{"formula": "iron aluminum boride (Fe6AlB6)", "sg": "Cmmm", "case": "(010) surface plane", "xc": "RPBE", "remark": "on (010), next to Al", "final-state energy E_FS for H2O dissociation (adjacent fragments, RPBE) [eV]": -1.18}
{"formula": "TaCo4Ga3", "sg": "Pmmn", "case": "(001) surface", "xc": "RPBE", "remark": "on (001), O next to Co and Ga, H to Co", "final-state energy E_FS for H2O dissociation (adjacent fragments, RPBE) [eV]": 0.22}